DFT results

rev-vdW-DF2 predicts that Au2AgZn4 [R-3m] (constrained to the Au2CuZn4 lattice) has a D(E) averaged from about 0.2 eV below to about 0.2 eV above E_F of 0.261 states/eV per atom.
DFT-PBEsol gives TiMnCoSn [F-43m] (+3% biaxial strain in the (001) plane) (remark: without LO-TO splitting) an ω_max(Γ) of 263 cm-1.
DFT-r2SCAN gives CsHSe [P21/m] an a-axis length of 4.952 Å, a lattice constant b of 5.662 Å, a cell length c of 7.520 Å, a density of 3.436 g/cm3, an average distance from each atom to its closest neighbor of 2.090 Å and an average Se nearest-neighbor distance of 1.468 Å.
MACE-MPA-0 (machine-learned potential) predicts that BaCaNi2Si2 [P4mm] has a lowest q = 0 optical phonon frequency ν_opt (minus sign if imaginary) of 60.29 cm-1.
vdW-DF2 gives Mg5Y3 [I4/mmm] a volume of 26.4 A^3/atom.
DFT-HSE06 gives RhSbO4 [Cmmm] (remark: doubtful) a calculated E_g^dir of 1.307 eV.
DFT-HSE06 predicts that KScS2 [P-3m1] has a C13 of 21.48 GPa, a C33 of 109.5 GPa, a C44 of 24.18 GPa, a Voigt-Reuss-Hill Poisson ratio ν_VRH of 0.250, a polycrystalline longitudinal elastic wave velocity v_l of 5.942 km s⁻¹ and a S-wave velocity of the polycrystalline material of 3.431 km s⁻¹.
DFT-r2SCAN gives Na2YScSe3S [Pm] a mean Se–neighbor distance (6 nearest neighbors) of 2.884 Å and a mean S–neighbor distance (6 nearest neighbors) of 2.840 Å.
PET-OMAD-S (machine-learned potential) predicts that Sr3InO [Pm-3m] has a bulk elastic modulus of 43 GPa.
DFT-PBEsol gives Ga2ZnGeO6 [R3] a static dielectric constant of 15.4.
DFT-PBEsol predicts that TaNbCN [Pmma] has a D(E) averaged from about 0.2 eV below to about 0.2 eV above E_F of 0.438 states/eV per atom, a Voigt–Reuss–Hill shear modulus of 167.6 GPa, an isotropic Young's modulus in the Voigt–Reuss–Hill (VRH) scheme of 431.4 GPa, a Voigt-Reuss-Hill Poisson ratio ν_VRH of 0.287, a polycrystalline longitudinal elastic wave velocity v_l of 6.936 km s⁻¹ and a S-wave velocity of the polycrystalline material of 3.789 km s⁻¹.
MACE-MPA-0 (machine-learned potential) gives TaTiCo6 [P4/mmm] a Voigt–Reuss–Hill shear modulus of 97.39 GPa, an isotropic Young's modulus in the Voigt–Reuss–Hill (VRH) scheme of 253.2 GPa, a C11 of 298.2 GPa, a C12 of 162.9 GPa, a C13 of 178.2 GPa and a C33 of 263.7 GPa.
OFR2 predicts that BaCu2Ni [R3m] has a D(E) averaged from about 0.2 eV below to about 0.2 eV above E_F of 0.559 states/eV per atom and a mean Fermi speed of 4.778 10⁵ m/s.
DFT-HSE06 predicts that Ru2Rh [P-6m2] has a lowest q = 0 optical phonon frequency ν_opt (minus sign if imaginary) of 85.47 cm-1.
DFT-HSE06 predicts that TaGa [Cmmm] has a calculated bandgap energy of 0.00 eV.
WC predicts that Sc2CuSn [F-43m] has a calculated bandgap energy of 0.00 eV.
DFT-PBEsol gives NiRhPt4Al6 [I4/mmm] a bulk elastic modulus of 166 GPa.
DFT (LDA) gives ScY2AlN4 [P2/m] a volume of 11.8 A^3/atom.
DFT-r2SCAN gives BaSiF6 [Fm-3m] (+1.5% (001) biaxial strain) a static dielectric constant of 4.7.
DFT-HSE06 predicts that ordered YSb0.2As0.8 [Immm] has a D(E) averaged from about 0.2 eV below to about 0.2 eV above E_F of 0.072 states/eV per atom.
N12 gives AgZn3 [I4/mmm] a D(E) averaged from about 0.2 eV below to about 0.2 eV above E_F of 0.307 states/eV per atom.
r2SCAN+rVV10 predicts that Y2RuNiZn [Imm2] (+1% (001) biaxial strain) has a D(E) averaged from about 0.2 eV below to about 0.2 eV above E_F of 0.649 states/eV per atom, a ΔE vs. the undeformed cell of 1.908 meV/atom and an avg. in-plane stress (+ = tension) of 1.461 GPa.
PET-OMAD-S (machine-learned potential) predicts that K2AlGaS4 [C2] has a bulk elastic modulus of 17 GPa.
PET-OMAD-S (machine-learned potential) gives CdGeN2 [R-3m] (remark: without LO-TO splitting) an ω_max(Γ) of 912 cm-1.
DFT-r2SCAN predicts that Sc2GaN3 [I4/mmm] (+1% biaxial strain in the (001) plane) has a volume of 11.0 A^3/atom.
DFT-r2SCAN predicts that ZrWSi [Fmmm] has a D(E) averaged from about 0.2 eV below to about 0.2 eV above E_F of 0.629 states/eV per atom, a Drude plasma energy ħω_p averaged over directions of 3.609 eV and a ρ_0λ averaged over transport directions of 15.35 10⁻¹⁶ Ω m².
rVV10 gives SnO [Pca21] (remark: without LO-TO splitting) an ω_max(Γ) of 480 cm-1.
PET-OMat-S (machine-learned potential) gives WNi6Sn [P4/mmm] a lowest q = 0 optical phonon frequency ν_opt (minus sign if imaginary) of 105.3 cm-1.
DFT-HSE06 predicts that BaRh2GeAs [I4mm] (+3% biaxial strain in (001), no Poisson relaxation) has a D(E) averaged from about 0.2 eV below to about 0.2 eV above E_F of 0.398 states/eV per atom, a ΔE vs. the undeformed cell of 23.49 meV/atom and an avg. in-plane stress (+ = tension) of 5.560 GPa.
PBEsol+DMFT gives NbAu2 [P6/mmm] (P = 4 GPa) a largest long-lived d-shell local moment in the paramagnetic state of 0.081 μ_B, a maximum equal-time d-shell moment of 1.766 μ_B and a mass enhancement factor of 1.111.
DFT-PBEsol gives Be3Mg3S5Te [P3m1] a bulk elastic modulus of 66 GPa.
vdW-DF2 gives Sn2Ge4SiC [Fmm2] (uniaxial [001] strain of +1.6%) a volume of 25.1 A^3/atom.